SCAN predicts that GePdPtSi (space group #6) (+2.4% uniaxial strain along [100]) has an average DOS within approximately ±0.2 eV of the Fermi level of 0.252 states/eV per atom, a total energy per atom referenced to zero strain of 3.814 meV atom⁻¹ and a uniaxial tensile stress (negative in compression) of 3.573 GPa.
DFT (r2SCAN) gives AlCd$_{6}$SnZr$_{10}$ (space group #162) an average volume per atom of 22 Å^3/atom.
revPBE gives CuAu-type GaInP$_{2}$ a calculated energy gap of 0.9 eV. Experiment gives Ga0.5In0.5P (alloy, F-43m) a band gap of 1.9 eV (298 K, direct, random alloy (disordered Ga/In)).
PET-OMat-S (machine-learned potential) predicts that CNbTa (space group #156) (P3m1 order with 17% unlike pairs) has an average volume per atom of 14 Å^3/atom.